## interstitial O near the interface of amorphous HfO2 on amorphous InGaZn4O7, 1.0 Å into the amorphous InGaZn4O7 from interface 2, bonded to 2 O at charge +2, bonded to 2 Hf + 1 Zn at charge -2
DFT-HSE06 results
remark: one site in one model; a metastable level; the glass itself may hold the carrier; includes a wider rearrangement of the stack; not converged with the cell's size; its depth differs with its charge; this method missed its lab check
vertical transition level relative to the a-InGaZn$_{4}$O$_{7}$ valence band maximum, q = -1 → -2: 3.10 eV
E$_{relax}$ after vertical transition (-1 → -2): 1.61 eV
vertical transition level relative to the a-InGaZn$_{4}$O$_{7}$ valence band maximum, q = -2 → -1: 0.47 eV
E$_{relax}$ after vertical transition (-2 → -1): 1.02 eV
mass-weighted displacement ΔQ between charge states -1 and -2: 4.7 amu^½ Å